crystal	symmetry	system	theory	heat of formation [eV per atom]	experiment
Sn₃Ge₂	P1̄	-	r²SCAN	0.03	-
MnCoSi	P6̄2m	-	r²SCAN	-0.44	-
ZrNb3Cr2Mn6	Cm	-	r²SCAN	-0.05	-
SrAcFeTaO₆	P2₁	-	r²SCAN+U	-3.17	-
Ti2TcO6	P42/mnm	-	r²SCAN+U	-2.78	-
Sc₂O₂(SeO₃)	P1̄	-	r²SCAN+rVV10	-2.73	-
Sc₂S₃	P2₁/m	-	r²SCAN+rVV10	-2.18	Sc2S3 (Fddd): formation enthalpy -1171.5 kJ/mol (298 K)
MnGe	P6/mmm	-	r²SCAN	-0.10	-
Fe4VSe5	C2221	-	r²SCAN+rVV10	-0.42	-
TiFe2Ga4	I4/mmm	-	r²SCAN	-0.12	-
ZrTiAs₂Te₂	Pmmm	-	r²SCAN+rVV10	-0.91	-
SrMn₃O₄	P4̄3m	-	HSE	-2.04	-
Mo₂CoB₂	P4/mbm	-	r²SCAN	-0.38	-
TiW₂O₇	P1	-	r²SCAN+U+rVV10	-2.42	-
K2Fe2VO5(PO4)	C2/m	-	r²SCAN+U	-2.23	-
KV₃Te₃	P2₁/m	spin-restricted	r²SCAN+rVV10	-0.64	-
RuNb₂O₇	Pnna	-	r²SCAN+rVV10	-2.34	-
Fe₂F₇	Imma	-	r²SCAN+U	-2.32	-
LaOsP	P4/nmm	-	r²SCAN+rVV10	-0.90	-
Cu₂RhTiO₆	Pnnm	-	r²SCAN	-1.54	-
CuCo₃O₄	C2	-	r²SCAN+U	-1.11	-
NiAl₂O₄	P4₁22	-	r²SCAN	-2.71	NiAl2O4 (cubic, Fd-3m): formation enthalpy -1920.5 kJ/mol (298 K)
CPN₃	Pnma	-	r²SCAN+rVV10	-0.06	-
LaPdBi	P63mc	-	r²SCAN	-1.05	-